Computed values

Formula	Space group	System	Functional	Remark	Magnetic moment [μB/atom]
HfFeBC	P4/nmm	+3% biaxial strain in the (001) plane	DFT-LDA	not the ground state	0.29
monoclinic CoFeC	P2/m	parallel (FM) spin order	r2SCAN meta-GGA	-	0.81
tetragonal Pd5MnAs	P4/mmm	ε_biax = -2% in the (001) plane	r2SCAN meta-GGA	not the ground state	0.00
FeCoAs	P-62m	-	TM	-	0.71
tetragonal Bi4CoFe4	I4/m	-	SOGGA	-	1.28
CoCu5	P2/m	-	TM	-	0.23
cubic Laves phase uranium dialuminide	-	+1% strain applied along the [001] axis	TM	-	0.85
monoclinic RuKO3	P21/c	ε_biax = +1% in the (001) plane	DFT-LDA	doubtful: the k-mesh, or the interpolation on it, may be too coarse	0.05
tetragonal AlRu3Cr2	P4/mmm	-	DFT (PBEsol)	-	0.48
tetragonal Ni6Pd2CoFe3	P4mm	ε_biax = +1.5% in the (110) plane	r2SCAN meta-GGA	-	1.36
Cu2As2O7	C2/m	+0.8% uniaxial strain along [001]	DFT (PBEsol)	-	0.16
hexagonal GaVCu2O4	P-6m2	-	DFT (PBEsol)	-	0.25